DFT results

Calculations on TaMoVCrC2 (space group No. 99) (uniaxially strained by -1% along [110]) with PET-OMat-S (machine-learned potential) yield an energy relative to the unstrained structure of 1.864 meV/atom and a uniaxial stress (tension positive) of -5.267 GPa. Calculations on ordered Ge0.7Si0.3 (space group No. 160) (biaxially strained by +2.4% in the (11-20) plane, cell otherwise fixed) with MACE-MPA-0 (machine-learned potential) yield an energy relative to the unstrained structure of 13.74 meV/atom and a mean in-plane stress σ∥ (positive = tensile) of 3.847 GPa. Calculations on RbGaH4 (space group No. 216) (under biaxial strain of +0.5% in the (111) plane) with r²SCAN yield an energy relative to the unstrained structure of 0.052 meV/atom and a mean in-plane stress σ∥ (positive = tensile) of 0.094 GPa. With GGA-PBEsol, we obtain for MgZnSSe (space group No. 160) (under biaxial strain of -1.6% in the (10-10) plane) an energy relative to the unstrained structure of 3.869 meV/atom and a mean in-plane stress σ∥ (positive = tensile) of -1.558 GPa. With GFN1-xTB (tight binding), we obtain for In5GaP5As (space group No. 156) (under biaxial strain of -1% in the (11-20) plane) an energy relative to the unstrained structure of 1.734 meV/atom and a mean in-plane stress σ∥ (positive = tensile) of -1.097 GPa. With r²SCAN, we obtain for CdPbF6 (space group No. 148) (biaxially strained by +3% in the (0001) plane, cell otherwise fixed) an energy relative to the unstrained structure of 2.235 meV/atom and a mean in-plane stress σ∥ (positive = tensile) of 0.657 GPa. With MACE-MPA-0 (machine-learned potential), we obtain for CaBiS2Br (space group No. 12) (under biaxial strain of +3% in the (010) plane) an energy relative to the unstrained structure of 7.317 meV/atom and a mean in-plane stress σ∥ (positive = tensile) of 1.256 GPa. With BEEF-vdW, we obtain for LiIrTe2 (space group P-3m1) (+4.5% shear strain between [11-20] and [1-100]) an energy relative to the unstrained structure of 6.707 meV/atom and a tangential stress of 2.138 GPa. Calculations on Rb2Sc2F4Br3Cl (space group I4mm) (-4.5% biaxial strain in the (001) plane, other dimensions held) with MACE-MPA-0 (machine-learned potential) yield an energy relative to the unstrained structure of 49.33 meV/atom and a mean in-plane stress σ∥ (positive = tensile) of -7.760 GPa. Calculations on BeS (space group No. 136) (+1% uniaxial deformation along [001], cell otherwise fixed) with SevenNet-l3i5 (machine-learned potential) yield an energy relative to the unstrained structure of 0.846 meV/atom and a uniaxial stress (tension positive) of 1.779 GPa. Calculations on GaAl3N4 (space group R-3m) (-1.5% uniaxial strain along [1-100]) with r²SCAN yield an energy relative to the unstrained structure of 3.441 meV/atom and a uniaxial stress (tension positive) of -8.541 GPa. With r2SCAN+D3(BJ), we obtain for LiI (space group P-3m1) (+1% uniaxial strain along [1-100]) an energy relative to the unstrained structure of 0.117 meV/atom and a uniaxial stress (tension positive) of 0.122 GPa. Calculations on BN (space group F-43m) (+2% uniaxial strain along [001]) with GGA-PBEsol yield an energy relative to the unstrained structure of 5.155 meV/atom and a uniaxial stress (tension positive) of 14.51 GPa. Calculations on MgZnPbSnS4 (space group No. 10) (uniaxially strained by +2.4% along [010]) with CHGNet 0.3.0 (machine-learned potential) yield an energy relative to the unstrained structure of 1.154 meV/atom and a uniaxial stress (tension positive) of 0.722 GPa. Calculations on antifluorite Mg2Si (uniaxially strained by +2.4% along [001]) with r2SCAN+rVV10 yield an energy relative to the unstrained structure of 4.499 meV/atom and a uniaxial stress (tension positive) of 2.846 GPa. Calculations on HfTe (space group I41md) (+4.5% shear strain between [110] and [001]) with GGA-PBEsol yield an energy relative to the unstrained structure of 7.454 meV/atom and a tangential stress of 2.409 GPa. With GGA-PBEsol, we obtain for InGa2BP4 (space group No. 160) (under biaxial strain of +1% in the (0001) plane) an energy relative to the unstrained structure of 2.081 meV/atom and a mean in-plane stress σ∥ (positive = tensile) of 1.715 GPa. Calculations on CaZn4Se4Te (space group No. 44) (under +1.5% shear between [100] and [010]) with GGA-PBEsol yield an energy relative to the unstrained structure of 0.196 meV/atom and a tangential stress of 0.164 GPa. Calculations on Al4SiGe3P4 (space group No. 8) (under biaxial strain of -2% in the (001) plane) with GGA-PBEsol yield an energy relative to the unstrained structure of 9.343 meV/atom and a mean in-plane stress σ∥ (positive = tensile) of -3.623 GPa. With GGA-PBEsol, we obtain for MgZn2S3 (space group No. 119) (under +2.25% shear between [001] and [110]) an energy relative to the unstrained structure of 1.139 meV/atom and a tangential stress of 0.799 GPa. With LDA, we obtain for CoPd3 (space group P4/mmm) (+2% biaxial strain in the (001) plane) (remark: doubtful) an energy relative to the unstrained structure of 7.081 meV/atom. With r²SCAN, we obtain for MnCo2Sn3 (space group No. 65) (under biaxial strain of +1% in the (100) plane) (remark: doubtful: the cells may be in different spin or electronic states, so their differences needn't come from the stated change) an energy relative to the unstrained structure of 2.565 meV/atom and a mean in-plane stress σ∥ (positive = tensile) of -0.935 GPa. Calculations on Al2GaB2P5 (space group Cm) (+3% uniaxial strain along [010]) with r²SCAN yield an energy relative to the unstrained structure of 8.090 meV/atom and a uniaxial stress (tension positive) of 5.057 GPa. Calculations on ordered Sn0.9Si0.1 (space group No. 160) (under biaxial strain of +1% in the (0001) plane) with PET-MAD-S 1.6 (machine-learned potential) yield an energy relative to the unstrained structure of 1.821 meV/atom and a mean in-plane stress σ∥ (positive = tensile) of 0.851 GPa.